rhombohedral NiCo3As3S5 (space group R3) was studied in DFT-r2SCAN, where its elastic tensor component C11 equals 216 GPa, its elastic tensor component C12 equals 66.7 GPa, its elastic tensor component C13 equals 79.8 GPa, its elastic tensor component C33 equals 234 GPa, its elastic tensor component C44 equals 99.0 GPa and its elastic tensor component C14 equals 3.0 GPa. Pd5Ge (space group Cmmm) was studied in DFT-r2SCAN, where its elastic tensor component C11 equals 211 GPa, its elastic tensor component C12 equals 176 GPa, its elastic tensor component C13 equals 144 GPa, its elastic tensor component C22 equals 199 GPa, its elastic tensor component C23 equals 177 GPa and its elastic tensor component C33 equals 202 GPa. Within DFT-r2SCAN, tetragonal La2MgAu4Al3 (space group P-4m2) is found to have an elastic tensor component C11 of 141 GPa, an elastic tensor component C12 of 52.3 GPa, an elastic tensor component C13 of 80.5 GPa, an elastic tensor component C33 of 126 GPa, an elastic tensor component C44 of 34.8 GPa and an elastic tensor component C66 of 24.9 GPa. monoclinic RbRe3Br10 (space group C2/m) was studied in r²SCAN+rVV10, where its elastic tensor component C44 equals 10.9 GPa, its elastic tensor component C55 equals 6.1 GPa, its elastic tensor component C66 equals 7.2 GPa, its elastic tensor component C15 equals -4.9 GPa, its elastic tensor component C25 equals 5.0 GPa and its elastic tensor component C35 equals 1.7 GPa.